Calculated properties

We ran HISS on a (11-20) film of Mg4Pt2GaGe (about 11 Å thick (on the ordered crystal's own axes), with Cd for the outermost Mg) (remark: doubtful) and found that its density of electronic states g(E) within roughly 0.2 eV on either side of the Fermi level is 0.299 states/eV per atom.

We ran r2SCAN on a (112̄0)-oriented PtCuAl surface (space group P3̄m1) (film 8.5 angstroms in thickness) and found that its density of electronic states g(E) within roughly 0.2 eV on either side of the Fermi level is 0.332 states/eV per atom.

We ran WC on a (101̄0)-oriented Mg₃Y₃Rh₂Zn surface (space group P6̄2m) (film 19.2 angstroms in thickness) and found that its density of electronic states g(E) within roughly 0.2 eV on either side of the Fermi level is 0.692 states/eV per atom.

When a (001)-oriented TiNb₂Ru₆Al₃ surface (space group Immm) (film 6.5 angstroms in thickness) is calculated with HSE12s (remark: doubtful), the density of electronic states g(E) within roughly 0.2 eV on either side of the Fermi level is 0.428 states/eV per atom.

We ran LDA on the (010) surface of Ag2Cu7Al3 (space group Imm2) (16.6 Å film) and found that its density of electronic states g(E) within roughly 0.2 eV on either side of the Fermi level is 0.283 states/eV per atom.

We ran PBEsol on a (010)-oriented Nb₂WRuO₈ surface (space group Cmmm) (film 6.9 angstroms in thickness) and found that its density of electronic states g(E) within roughly 0.2 eV on either side of the Fermi level is 0.484 states/eV per atom.

When the (11-20) surface of CrIr (space group P-6m2) (4.0 Å film) is calculated with PBEsol, the density of electronic states g(E) within roughly 0.2 eV on either side of the Fermi level is 1.268 states/eV per atom and the max. atomic spin moment m_s is 0.788 μB.

When Y₂SiSe (space group I4₁/amd) is calculated with LDA, the density of electronic states g(E) within roughly 0.2 eV on either side of the Fermi level is 0.208 states/eV per atom.

We ran LDA on Sc₅Co₄Pd (space group P4/mmm) and found that its density of electronic states g(E) within roughly 0.2 eV on either side of the Fermi level is 0.636 states/eV per atom.

When a (100)-oriented NbIr₈ surface (space group I4/mmm) (film 8.2 angstroms in thickness) is calculated with LDA, the density of electronic states g(E) within roughly 0.2 eV on either side of the Fermi level is 1.179 states/eV per atom.

When the (001) surface of AgSn2Bi (space group P21/m) (11.1 Å film) is calculated with TASK, the density of electronic states g(E) within roughly 0.2 eV on either side of the Fermi level is 0.348 states/eV per atom.

We ran HSEsol on a (101)-oriented Au₂Sn surface (space group I4/mmm) (film 17.0 angstroms in thickness) and found that its density of electronic states g(E) within roughly 0.2 eV on either side of the Fermi level is 0.289 states/eV per atom.

We ran rVV10 on a freestanding sheet of TaNiTe₂ (space group Pmna) (1L) and found that its density of electronic states g(E) within roughly 0.2 eV on either side of the Fermi level is 0.537 states/eV per atom.

When a (110)-oriented CdHg₂Te₃ surface (space group F222) (film 7.5 angstroms in thickness) is calculated with r2SCAN, the density of electronic states g(E) within roughly 0.2 eV on either side of the Fermi level is 0.155 states/eV per atom.

We ran LDA on a (100)-oriented SrCuZnGe₂ surface (space group P4/nmm) (film 8.6 angstroms in thickness) (remark: doubtful) and found that its density of electronic states g(E) within roughly 0.2 eV on either side of the Fermi level is 0.489 states/eV per atom.

We ran PBEsol on the (11-20) surface of Sc2SbTe (space group R3m) (8.1 Å film) and found that its density of electronic states g(E) within roughly 0.2 eV on either side of the Fermi level is 0.725 states/eV per atom.

When a (111)-oriented Ta₂Co₆B surface (space group Fm3̄m) (film 4.2 angstroms in thickness) is calculated with PBEsol, the density of electronic states g(E) within roughly 0.2 eV on either side of the Fermi level is 0.927 states/eV per atom, the spin polarization ratio near the Fermi energy is -54.50 % and the max. atomic spin moment m_s is 0.615 μB.

When the (0001) surface of Ir3Al4 (space group R-3m) (13.5 Å film) is calculated with mBEEF, the density of electronic states g(E) within roughly 0.2 eV on either side of the Fermi level is 0.437 states/eV per atom.

When Ir₃Rh₅ (space group P4/mmm) is calculated with HISS, the density of electronic states g(E) within roughly 0.2 eV on either side of the Fermi level is 0.776 states/eV per atom.

When a (100)-oriented Ru₃Ga₂Al surface (space group Cmmm) (film 6.3 angstroms in thickness) is calculated with HSE06, the density of electronic states g(E) within roughly 0.2 eV on either side of the Fermi level is 0.568 states/eV per atom.

When a (101̄0)-oriented PdNiSn₂ surface (space group P3̄m1) (film 3.5 angstroms in thickness) is calculated with r2SCAN, the density of electronic states g(E) within roughly 0.2 eV on either side of the Fermi level is 0.677 states/eV per atom.

We ran rev-vdW-DF2 on a (001)-oriented Pt₂Pd₂Sn surface (space group C2/m) (film 13.3 angstroms in thickness) and found that its density of electronic states g(E) within roughly 0.2 eV on either side of the Fermi level is 0.781 states/eV per atom.

We ran HISS on Ir2Cu3 (space group R-3m) and found that its density of electronic states g(E) within roughly 0.2 eV on either side of the Fermi level is 0.384 states/eV per atom.

When Sr₂SnSb₂ (space group P4/mbm) is calculated with r2SCAN (remark: doubtful), the density of electronic states g(E) within roughly 0.2 eV on either side of the Fermi level is 0.566 states/eV per atom.